{"formula": "Co5V4Sb5", "sg": "I-4, no. 82", "case": "-1% isotropic strain within the (100) plane", "xc": "r²SCAN", "lattice parameter c [angstrom]": 5.690, "calculated density [g/cm3]": 7.947, "mean nearest-neighbor separation [angstrom]": 2.388, "shortest V–X distance (X in the first shell) [angstrom]": 2.329, "first-shell V bond distance (max.) [angstrom]": 2.494, "out-of-plane strain normal to (100) [%]": 0.817}